Simulation summary

With DFT-r2SCAN, we obtain for Zr5B3 (R-3m) a mass per unit volume of 5.70 g/cm^3, a decomposition energy (negative if stable) of 207 meV/atom, an E_coh of 6.27 eV per atom and an electronic DOS g(EF) of 0.75 per eV per atom.